Simulation summary

Compound & Symmetry & Method & Computed minimum direct energy gap [eV] \\
\hline
C17H40N8O10 & C2 & r²SCAN+rVV10 & 5.05 \\
YMn2AlO2(BO3)2 & Pc, #7 & HSE & 4.26 \\